Computed values

hexagonal Ru7Ta [P-6m2, hexagonal] by SevenNet-0 (machine-learned potential) (remark: without LO-TO splitting) → highest zone-center phonon frequency 233 cm⁻¹
TaNb3Sn2 [Amm2] by PET-OMat-S (machine-learned potential) (remark: without LO-TO splitting) → highest zone-center phonon frequency 208 cm⁻¹
cubic Ag3Ga [Pm-3m, cubic] by r²SCAN (remark: without LO-TO splitting) → highest zone-center phonon frequency 160 cm⁻¹
MoSi2-type PdTi2 [I4/mmm, tetragonal] by MACE-MPA-0 (machine-learned potential) (remark: without LO-TO splitting) → highest zone-center phonon frequency 322 cm⁻¹
trigonal ordered In0.25Al0.75N [P3m1, trigonal], +2% strain applied along the [0001] axis by GGA-PBEsol (remark: without LO-TO splitting) → highest zone-center phonon frequency 790 cm⁻¹
CsCl-type HfRh by SOGGA11 (remark: without LO-TO splitting) → highest zone-center phonon frequency 113 cm⁻¹
merenskyite (PdTe2) by r²SCAN (remark: without LO-TO splitting) → highest zone-center phonon frequency 179 cm⁻¹
monoclinic Co7NiTi4 [P2/m, monoclinic] by CHGNet 0.3.0 (machine-learned potential) (remark: without LO-TO splitting) → highest zone-center phonon frequency 288 cm⁻¹